First-principles data

Calculations on a bilayer of GaSe-type GaInTe2 (Te-Ga-In-Te from the bottom) on GaSe-type GaInTe2 (Te-In-Ga-Te from the bottom) sliding from AbbA BaaB to AbbA CbbC stacking (registry given bottom first, anions in caps) with r²SCAN+rVV10 (remark: not checked against measurements) yield an in-plane lattice constant held at the single-layer value of 4.176 angstrom, a magnitude of the electrostatic potential step across a lone GaSe-type GaInTe2 layer on this lattice of 0.125 V, an interlayer binding energy (in AbbA CbbC stacking) of 14.43 meV/Å², an energy barrier for layer sliding from AbbA CbbC stacking of 22.96 meV per unit cell, a sliding barrier per area (out of AbbA CbbC stacking) of 1.520 meV/Å² and a sliding barrier per unit cell out of AbbA BaaB stacking of 19.46 meV per unit cell.
Calculations on Nb_Hf-Ba_Hf in m-HfO₂ (charge -2, spin 1/2, about C1 symmetry, nucleus: Nb with 7 O at 1.92 to 2.38 Å, part of the defect and with the most spin) with r²SCAN on HSE06 geometries (remark: transition-metal guests' couplings missed their lab check; the orbital term is left out, and may be large; in a test radical the isotropic part was over 25% off the all-electron value) yield an anisotropic hyperfine constant b of ⁹³Nb (A∥ = a + 2b) of -89.4 MHz.